Task: estimate the GGA-PBEsol result for ZrTaAlC (space group P-6m2).
Answer: cell volume per atom 15 Å³ per atom